We ran DFT-r2SCAN on a (001) slab of FeB-type ZrGe (film thickness 10.7 Å) and found that its mean nearest-neighbor separation is 2.715 angstrom, its z$_{max}$ − z$_{min}$ of the slab's atomic positions is 9.232 angstrom and its shortest interatomic distance is 2.632 angstrom.